Simulation summary

Within DFT-PBEsol, NaCl-type ytterbium monoselenide (ε_biax = +1% in the (001) plane) is found to have a static dielectric constant of 12.3. Within DFT-PBE, InBi₂Ga₃N₆ (space group P31m) is found to have a density of states within about 0.4 eV of the Fermi level of 0.084 states/eV per atom. Within DFT-PBEsol, PbRuO₄ (space group Cmmm) (pressure: 12 GPa) is found to have a magnetic moment of 0.00 μB per atom. Within MACE-MPA-0 (machine-learned potential), Co2AuCu3Sn6 (space group P312) is found to have an elastic constant C44 of 35.62 GPa. In4PAs3 (space group P-4m2) was studied in AM05, where its volume equals 27.7 Å³ per atom. Within DFT-PBEsol, NaLiHgTe2 (space group P-4m2) is found to have a lattice constant a of 4.737 Å, a lattice constant c of 6.715 Å, a density of 5.352 g/cm³ and a mean distance to the nearest neighbour of 2.897 Å. Within r2SCAN+rVV10, AlBN₂ (space group P-6m2) is found to have a density of 2.463 g/cm³, a mean distance to the nearest neighbour of 1.654 Å, a lattice constant a of 2.864 Å, a lattice constant c of 6.244 Å and a mean distance from the Al site to its 3 nearest neighbours of 1.654 Å. A 2D sheet of ZrSnS₂Se₂ (uniaxial strain of -1% parallel to the shortest primitive vector) was studied in optB88-vdW, where its uniaxial stress, positive in tension equals -0.731 N/m.